Simulation summary

## zinc-blende SiC, vacancy–C defect pair (V_{Si}–C_{Si}), 3C polytype, charge -1, spin 3/2, about Cs symmetry, nucleus: Si with 4 C at 1.83 to 1.94 Å, 3.51 Å from the atom with the most spin, mean of 2 alike
HSE results
Voronoi spin population of the atom: 0.007 electrons
l = 0 projected spin population in the atom's PAW sphere: -0.003 electrons
p-orbital spin population in the atom's PAW sphere: -0.006 electrons
d-projected spin magnetization within the atom's PAW sphere: 0.009 electrons

## ferroelectric orthorhombic HfO2, vacancy–C defect pair (V_{O}–C_{O}), charge +3, spin 1/2, on the O site with 3 Hf at a mean 2.10 Å and the O site with 4 Hf at a mean 2.18 Å, about C1 symmetry, nucleus: Hf with 6 O at 2.02 to 2.18 Å, 2.99 Å from the atom with the most spin
r2SCAN on HSE06 geometries results
remark: the electron may be partly the host's own
Voronoi spin population of the atom: 0.030 electrons